Simulation summary

Compound	Symmetry	System	Theory	Remark	Specific surface energy [J m⁻²]
Na12Sr2Ca(CN2)9	P-3m1	(11-20) surface	r²SCAN	-	0.93
cubic Laves phase ZrV2	-	(1 1 1) surface plane	GGA-PBEsol	-	2.31
Cs3SbTe4	Pnma	(0 1 1) surface plane	r²SCAN+rVV10	-	0.23
BePO2N	Cm	(4 0 -1) surface plane	r²SCAN	may be polar	1.29
Zn2Sn2As3P	C2	(1 0 0) surface plane	r²SCAN+rVV10	-	0.88
Re2SeS3	P-1	(1 0 0) surface plane	r²SCAN+rVV10	-	0.18
orthorhombic cadmium metastannate	-	(1 4 0) surface plane	r²SCAN	-	1.40
Na2IrTaO6	P21/c	(1 1 0) surface plane	r²SCAN	-	1.19
Li2AgAu	Fm-3m	(2 2 1) surface plane	GGA-PBEsol	-	0.89
Heusler LiAg2Sn	-	(3 1 1) surface plane	r²SCAN	perhaps lowered by a distortion	0.79
Ti2MoSi	Ama2	(211) surface	r²SCAN	-	2.17
Sn4As	R-3m	(01-12) surface plane	r²SCAN	perhaps lowered by a distortion	0.43
kyawthuite (bismuth antimonate)	-	(1 1 -1) surface plane	r²SCAN	-	0.82
GdFePd6	Fm-3m	(1 0 0) surface plane	r²SCAN	-	1.61
MoTc2Si	P4/mmm	(3 1 1) surface plane	GGA-PBEsol	-	2.73
YNb2N4	Cmcm	(0 0 1) surface plane	r²SCAN	-	1.67
K2PrSbS4	P-1	(10-1) surface	r²SCAN+rVV10	-	0.36
Sc4Rh3Ir	Im-3m	(111) surface	r²SCAN	-	2.13
FeVO4	P-1	(1-10) surface	r²SCAN+U	-	0.82
CuTaO3	C2/m	(1 1 0) surface plane	r²SCAN+U	-	0.76
Ca4GeSi3N8	P-4	(1 1 0) surface plane	r²SCAN	-	1.58
Al6C5	R-3c	(10-12) surface plane	r²SCAN	perhaps lowered by a distortion	0.48
Ag2CdSiTe2Se2	C2	(1 0 1) surface plane	r²SCAN+rVV10	-	0.41
BiMgZnAlTe2	P3m1	(11-20) surface plane	r²SCAN+rVV10	-	0.48